With PBEsol, we obtain for ZrS2 (space group #29) a hole effective mass (harmonic mean over directions) of 0.362 m0.
Calculations on Cu3Co (space group #44) with MACE-MPA-0 (machine-learned potential) yield a V/N of 12 Å³ per atom.